Simulation summary

Q: What does optB88-vdW on rev-vdW-DF2 geometries give for an ordered monolayer of the amine C12H27N (R-NH2 → RNH2*, R = dodecyl) on bare Co(0001) (5.44 molecules per nm², 2 per cell) (remark: this kind of calculation missed its lab check; such changes were mostly too negative; noisy by about 0.05 eV)?
A: The ΔWF upon coating is -3.23 eV.

Q: What does RPBE give for cubic Rh (space group Fm-3m) (shear plane (111), shear direction [11-2], constant isotropic confining pressure 8 GPa, all other stresses relaxed, stress and strain zeroed after pressurization)?
A: The shear stress based on instantaneous area at a shear strain γ of 15.4% is 12.5 GPa, the shear stress based on instantaneous area at a shear strain γ of 17.5% is 12.3 GPa and the shear stress based on instantaneous area at a shear strain γ of 21% is 10.5 GPa.

Task: estimate the ωB97X-D3(BJ) result for gaseous HfCl4(NHMe2)⁻ (doublet, anion of: tetrachloro(dimethylamine)hafnium).
Answer: widest Cl–Hf–N angle 155 °

Task: estimate the HSE06 on r2SCAN geometries result for an O atom (bonded to 2 In and 1 Zn; 4.00 Å from the defect) at an O vacancy holding two H (charge +2; as one H on metal and a hydroxyl; the missing O was bonded to 2 Ga and 1 Zn; nearest metals Ga at 1.8 Å, Zn at 2.0 Å, Ga at 2.7 Å, Zn at 3.1 Å and Zn at 3.6 Å) in reduced-density amorphous InGaZnO4 (ρ = 5.24 g cm⁻³) (remark: such values missed their lab check; a learned potential made the glass).
Answer: ¹⁷O NMR quadrupolar coupling parameter C_Q -3.12 MHz

Q: What does r2SCAN+rVV10 give for CF2 on unpassivated, bare Ni(111) (molecular adsorbate, areal density 1.20 nm⁻²)?
A: The Q_Bader(adsorbate), net is -0.42 e, the ΔΦ is 0.19 eV and the magnitude of the net Hirshfeld spin moment on the adsorbate is 0.13 μ_B.

Q: What does r2SCAN+rVV10 give for the reaction Si-O + H2O → Si-OH + H-O of one molecule with one Si-O bond in Si4O5N2 (amorphous) (at one typical 1.62 Å bond of the attacked SiO4 unit, leaving O shared by 2 Si with a bond angle of 128°, transition-state values) (remark: a learned potential made the glass; the highest of 2 saddles)?
A: The Bader effective charge of the Si being attacked is 3.26 e, the Bader charge q(O) of the leaving atom is -1.53 e, the partial charge (Bader) on the molecule's O is -1.40 e and the Bader charge of the transferred hydrogen is 0.65 e.

Task: estimate the HISS + transition-state theory with r2SCAN prefactors result for vacant O site in amorphous Ga–Zn oxide (Ga:Zn = 1:1) (162-atom model no. 6) (remark: a learned potential made the glass; not checked against measurements).
Answer: log10 diffusion coefficient (cm²/s) of the defect with charge +2 at T = 100 °C -24.1, log10 diffusion coefficient (cm²/s) of the defect with charge +2 at T = 200 °C -19.4, log10 diffusion coefficient (cm²/s) of the defect with charge +2 at T = 300 °C -16.4 and log10 diffusion coefficient (cm²/s) of the defect with charge +2 at T = 400 °C -14.4

Task: estimate the B3LYP-D4/C-PCM with no outer waters result for Ga(C3H6NO3)(H2O)4²⁺ (aq) (octahedral, singlet, ligand bound by 1 amine N and 1 carboxyl O, protonated at alcohol O; ligand, in any protonation state: L-serinate).
Answer: highest harmonic vibrational frequency 3792 cm^-1

Q: What does HISS + transition-state theory with a kT/h prefactor give for oxygen vacancy near the a-HfO2/a-InGa3Zn2O8 interface (0.2 Å into the amorphous HfO2 from interface 1, total charge +2, reaction: H in the O vacancy + H on a nearby anion → the vacancy + H2) (remark: one path at one site in one model; an end point may not be fully relaxed; the products have a lower arrangement; not checked against measurements)?
A: The log10 k_−1 (k_−1 in s⁻¹, reverse step, ZPE-corrected) at 125 °C is 7.0 and the log10 k_−1 (k_−1 in s⁻¹, reverse step, ZPE-corrected) at 400 °C is 9.6.

Task: estimate the r2SCAN+rVV10 result for a free-standing HfO2 slab (parent phase: polar orthorhombic Pca21, orientation: (111), cation layers: 3) (polarization along c, 1 F⁻ adsorbed on the positive surface and 1 O replaced by F on the negative surface per 45 Å² cell) (remark: not checked against measurements).
Answer: mean bond length of F bound to 1 cation (at the polarization's positive face) 1.94 Å, mean Bader charge of F bound to 1 cation (at the polarization's positive face) -0.73 e, mean d(M–O_2c) at the P⁺ surface 1.99 Å, average Bader charge of 2-fold coordinated O on the positive polar surface -1.25 e, mean d(M–O_3c) at the P⁺ surface 2.15 Å and average Bader charge of 3-fold coordinated O on the positive polar surface -1.33 e

Q: What does r2SCAN meta-GGA give for the H–F complex (H_i–F_i) in bixbyite In2O3 (charge 0, C1 symmetry, local vibrational mode: the 5th highest of 6, mostly of atoms other than the defect's H and F) (remark: may lie within the host's longitudinal optical band)?
A: The mode kinetic energy fraction on O at 2.51 Å from the defect's F is 0.52 and the fractional contribution to the mode kinetic energy from an O atom in the neighbourhood of the defect is 0.16.

Q: What does r2SCAN+rVV10 give for Hf adsorbed on free-standing monolayer 1T-PtSe2 (remark: an unsure charge correction; such values missed their lab check)?
A: The E(+2/+1) - E_VBM is -0.56 eV, the E_CBM - E(+2/+1) is 2.14 eV and the (+2/+1) charge transition level relative to the vacuum level is -6.51 eV.